a-InGaZnO4 (low density, 5.53 g/cc), Zn atom (bonded to 4 O; to 5 O without the defect; 3.79 Å from the defect) at an O vacancy holding one H (charge -1; as H on metal; the missing O was bonded to 2 In and 1 Ga; nearest metals In at 1.4 Å, In at 2.1 Å, Ga at 2.7 Å, Ga at 3.2 Å and Zn at 3.2 Å) by DFT-r2SCAN (remark: not checked against measurements; a learned potential made the glass; it may ionize in a larger cell; metals trap two of the electrons, and in HSE06 such forms are almost never as stable as charge +1; without the cell's charged background, about 0.2 eV higher per unit of positive charge; with the core hole its sign may differ) => initial-state Zn 1s core-level shift (CLS) from the mean Zn binding energy in the defect-free film 0.25 eV, initial-state Zn 1s core-level binding energy shift relative to the same atom in the defect-free structure 0.31 eV